Computed values

Task: estimate the DD-PBE0 on HSE06 geometries result for a nearest-neighbor Va(N)–S(N) pair in 2H-aluminium nitride (charge +1, spin 1/2, about C1 symmetry, nucleus: N with 4 Al at 1.87 to 1.89 Å, 4.52 Å from the atom with the most spin).
Answer: isotropic ¹⁴N hyperfine coupling a 18.9 MHz, axial ¹⁴N hyperfine coupling b (A∥ = a + 2b) 2.32 MHz, quadrupole coupling eQVzz/h of ¹⁴N 0.06 MHz and net spin on the atom (in its Voronoi cell) 0.050 electrons

Task: estimate the PBEsol on HSE06 geometries result for a nearest-neighbor Va(B)–C(B) pair in hexagonal boron nitride (at the measured lattice, charge -1, spin 1/2, about Cs symmetry, nucleus: N with 2 B at 1.38 to 1.40 Å, 2.52 Å from the atom with the most spin).
Answer: isotropic ¹⁴N hyperfine coupling a 81.7 MHz, axial ¹⁴N hyperfine coupling b (A∥ = a + 2b) 19.7 MHz, quadrupole coupling eQVzz/h of ¹⁴N -0.92 MHz and net spin on the atom (in its Voronoi cell) 0.411 electrons